Simulation summary

At the DFT (PBE) level, a neutral Te vacancy in KLaTe2 in R-3m (28-atom cell) (remark: doubtful: the moment doesn't fit the electron count, so bands are partly filled on this k-mesh) shows a net magnetic moment of the simulation cell (spin only) of 0.778 μ_B and a largest atomic spin magnetic moment of 0.046 μ_B.
At the PET-OMAD-S (machine-learned potential) level, Mo9B5P in C2/m (far pair) shows an E(pair) − E(isolated defects) of -0.149 eV.
At the DFT (PBEsol) level, In₃Ga₂AlN₆ in P3m1 shows a calculated density of 6.221 g/cm^3, an average distance from each atom to its closest neighbor of 1.992 Å, an a of 3.333 Å, a c of 33.02 Å and an average distance between N and its 4 nearest neighbours of 2.051 Å.
At the DFT (PBEsol) level, P_{S} in cobalt sulfoantimonide in P2₁3 (1/8 substitution) shows a substitutional energy of 0.72 eV.
According to DFT (PBEsol), O substituting for C (next to 3 Nb and 3 Zr) in Nb2ZrC3 in P-3m1 (8.33% O) has a density of states within about 0.4 eV of the Fermi energy of 0.288 states/eV per atom.
According to PBE+D3, the (010) surface of Si2As2O in Cmc21 (12.6 Å film) has an E_vac − E_VBM of 5.11 eV.
According to DFT (PBE), La₂CoNi in R3m has a density of states within about 0.2 eV of the Fermi energy of 1.242 states/eV per atom and an average Fermi velocity of 2.045 10⁵ m/s.
According to HSE06+D3(BJ), N_{S} in Zr₂O₂TeS in P2₁ (1/4 substitution) has a calculated widest DOS gap near the Fermi level EF of 1.733 eV, a calculated HOMO-LUMO energy gap ΔEHL of 0.137 eV, a net magnetic moment of the simulation cell (spin only) of 1 μ_B and a largest atomic spin magnetic moment of 0.222 μ_B.
According to DFT (PBEsol), GaAlO3 in R3c has a ΔEf of -2.55 eV per atom.
According to DFT (r2SCAN), the (010) facet of GaAlN₂ in Pmc2₁ (5.5 Å thick film) (remark: doubtful: it includes the strain energy of another functional's geometry) has a surface energy σ of 1.72 J m⁻².
At the DFT (PBE) level, WRu in R3̄m shows a density of states within about 0.2 eV of the Fermi energy of 0.921 states/eV per atom and an average Fermi velocity of 5.685 10⁵ m/s.
According to DFT (r2SCAN), the (010) facet of AlGa₂As₃ in Cmc2₁ (10.4 Å thick film) has an E_vac − E_VBM of 5.29 eV.
At the DFT (PBEsol) level, Ga_{Si} in GeSi₂O₆ in C2 (1/8 substitution) shows a net magnetic moment of the simulation cell (spin only) of 1 μ_B and a largest atomic spin magnetic moment of 0.144 μ_B.
According to PET-OMAD-S (machine-learned potential), Cu_{Au} in Mg₃Au in P6₃/mmc (1/8 substitution) has a substitutional energy of 1.52 eV.
At the DFT (LDA) level, TaHfSe₄ in P2/m (remark: doubtful: it includes the strain energy of another functional's geometry) shows a ΔEf of -1.05 eV per atom.
At the DFT (PBE) level, V_{Cd}[0] (site 1 of 3) in Cd₃Zn₂S₃Se₂ in Cm (supercell size: 30 atoms) (remark: doubtful: the moment doesn't fit the electron count, so bands are partly filled on this k-mesh) shows a net magnetic moment of the simulation cell (spin only) of 0.679 μ_B and a largest atomic spin magnetic moment of 0.157 μ_B.